Simulation summary

RbInSBr2 [Cmce] by r²SCAN+rVV10 => crystal density 4.00 g/cc, cohesion energy 3.18 eV/atom
Li2BaSi [Pmmn] by r2SCAN => crystal density 3.01 g/cc, cohesion energy 2.81 eV/atom, total DOS at the Fermi energy 0.079 per eV per atom; vs measured: density = 2.99 g/cm³ (X-ray density)